Calculated properties

* RhCu$_{4}$ [I4/m]: r2SCAN meta-GGA enthalpy of formation 0.02 eV atom⁻¹
* RbCuPdSe$_{5}$ [P2$_{1}$/m]: r2SCAN meta-GGA enthalpy of formation -0.51 eV atom⁻¹
* Mg$_{2}$MnNb$_{2}$O$_{8}$ [C2/c]: r2SCAN meta-GGA enthalpy of formation -2.83 eV atom⁻¹
* Zn$_{7}$In$_{8}$Al$_{8}$SnO$_{32}$ [Fmm2]: r2SCANh enthalpy of formation -2.23 eV atom⁻¹